Calculated properties

Task: estimate the harmonic transition-state theory on rev-vdW-DF2 result for the formation of Si* and Me-amd* from SiN(C(CH3)(NCH3))(CH3)* on the (10-11) facet of Ru (Me-amd: N,N'-dimethylacetamidinate) (remark: this method missed its lab check on barriers).
Answer: base-10 logarithm of the forward reaction rate constant in s⁻¹ at 200 °C 6.2, base-10 logarithm of the forward reaction rate constant in s⁻¹ at 300 °C 7.5, base-10 logarithm of the forward reaction rate constant in s⁻¹ at 400 °C 8.5 and base-10 logarithm of the per-site reverse rate constant in s⁻¹ at 300 °C and unit coverages 3.9